Simulation summary

According to mBEEF, the Au_Ge defect (next to 3 Se and 3 Te) in Sn₂Ge₂SeTe₃ (No. 160) (1 in 8) (remark: doubtful: it includes the strain energy of another functional's geometry) has a substitution energy of 0.34 eV. At the GGA-PBEsol level, the Bi_Ti defect in SnB₂TiO₆ (No. 148) (1 in 4) (remark: doubtful: the cells may differ in a second way, such as a distortion that only some of them made, so their differences needn't come from the stated change) shows a substitution energy of 6.36 eV. At the GGA-PBEsol level, the Ti_Sc defect in AlScY₂O₆ (No. 148) (1 in 4) shows a substitution energy of 1.84 eV. At the MACE-MPA-0 (machine-learned potential) level, Nb substituting for Ta (next to 8 Ta) in Ta7Mo (C2/m) (1 in 28) shows a substitution energy of 0.01 eV. At the r²SCAN level, the Pb_Fe defect (next to 8 Fe) in Fe₁₁Si₅ (No. 221) (1 in 22) shows a substitution energy of 4.77 eV. At the GGA-PBEsol level, the Sn_Nb defect in Mo₅Nb₃ (No. 229) (1 in 12) shows a substitution energy of 1.22 eV. At the HSE level, the Cs_Ba defect in Ba₄Sb₃ (No. 220) (1 in 16) (remark: doubtful: it includes the strain energy of another functional's geometry) shows a substitution energy of 2.43 eV. According to SevenNet-0 (machine-learned potential), the W_V defect in AlPd₉V₂ (No. 123) (1 in 8) has a substitution energy of 0.74 eV. At the TM level, Pd substituting for Ru in RuAl2 (I4/mmm) (1 in 16) (remark: doubtful: it includes the strain energy of another functional's geometry) shows a substitution energy of 0.70 eV. At the r²SCAN level, Eu substituting for Sr in Ba3SrPt (R-3m) (1 in 7) (remark: doubtful: it includes the strain energy of another functional's geometry) shows a substitution energy of 0.21 eV. At the GGA-PBEsol level, the Os_Fe defect in Rh₄Fe (No. 139) (1 in 5) (remark: not the ground state) shows a substitution energy of 0.04 eV. At the r²SCAN level, the Pb_Cu defect in stannite HgCu₂GeS₄ (No. 121) (1 in 8) shows a substitution energy of 1.67 eV. According to rMS-RPBEl, the In_Al defect in AlFeMnMoV (No. 160) (1 in 7) (remark: doubtful: it includes the strain energy of another functional's geometry) has a substitution energy of 1.93 eV. At the BEEF-vdW level, the Zr_Y defect in ZnCuRhY₃Mg₃ (No. 143) (1 in 9) (remark: doubtful: it includes the strain energy of another functional's geometry) shows a substitution energy of 0.56 eV. At the SCAN level, the Rh_In defect in In₂Pt (No. 225) (1 in 16) (remark: doubtful: it includes the strain energy of another functional's geometry) shows a substitution energy of 1.12 eV. According to LDA, the Bi_Hf defect in ZrHfSSe₃ (No. 164) (1 in 8) (remark: doubtful: it includes the strain energy of another functional's geometry) has a substitution energy of 4.27 eV. According to r²SCAN, Ag substituting for Ti in anti-CdI2-type Ti2O (P-3m1) (1 in 18) has a substitution energy of 2.74 eV. According to LDA, the Ge_As defect in Cu₃AsS₂Se₂ (No. 42) (1 in 4) (remark: doubtful: it includes the strain energy of another functional's geometry) has a substitution energy of -1.14 eV. At the MACE-MPA-0 (machine-learned potential) level, P substituting for O (4-fold site) in CaGeO3 perovskite (Pnma) (1 in 24) shows a substitution energy of 7.28 eV. At the SevenNet-l3i5 (machine-learned potential) level, the Sn_In defect in InSm₃N (No. 221) (1 in 8) shows a substitution energy of -0.49 eV. At the LDA level, the Sb_Te defect in AlGaZnSe₃Te (No. 1) (1 in 5) (remark: doubtful: it includes the strain energy of another functional's geometry) shows a substitution energy of 1.47 eV. At the HSE level, Si substituting for P (next to 2 Ga and 2 In) in In2GaAlP4 (Amm2) (1 in 24) (remark: doubtful: it includes the strain energy of another functional's geometry) shows a substitution energy of 2.34 eV. At the PET-OMat-S (machine-learned potential) level, the Ga_Cd defect (site 2 of 4) in Cd₄GeSe₆ (No. 9) (1 in 16) shows a substitution energy of 0.46 eV. At the r²SCAN level, the Zr_La defect (4-fold site) in SnRu₂La₅ (No. 69) (1 in 20) (remark: doubtful: it includes the strain energy of another functional's geometry) shows a substitution energy of 0.56 eV. At the LDA level, In substituting for Si (9-fold site) in LaNi6Si4 (P-6m2) (1 in 12) (remark: doubtful: it includes the strain energy of another functional's geometry) shows a substitution energy of 1.96 eV. At the r²SCAN level, Al substituting for Ge (6-fold site) in BaGe7P12 (R-3) (1 in 14) (remark: doubtful) shows a substitution energy of -0.75 eV. At the r2SCAN+D3(BJ) level, the Te_Sb defect in enargite-type Cu₃SbS₄ (1 in 4) (remark: doubtful: it includes the strain energy of another functional's geometry) shows a substitution energy of 0.96 eV. According to SG4, the P_Se defect in Cu₅Se₂O (No. 11) (1 in 8) (remark: doubtful: it includes the strain energy of another functional's geometry) has a substitution energy of 0.37 eV. According to GGA-PBEsol, the Cu_Ti defect in gamma-titanium aluminide (No. 123) (1 in 16) has a substitution energy of 0.75 eV. At the r2SCAN+rVV10+SOC level, the Mg_Ag defect (next to 12 Ag) in Cu₂Ag₃ (No. 166) (1 in 21) (remark: doubtful: it includes the strain energy of another functional's geometry) shows a substitution energy of -0.40 eV. According to GGA-PBEsol, the Hg_Ga defect in orthorhombic lanthanum gallate (1 in 8) has a substitution energy of 6.29 eV. At the GGA-PBEsol level, the Sb_Bi defect (9-fold site) in Bi₃Ba₇O₂ (No. 139) (1 in 6) shows a substitution energy of -0.24 eV.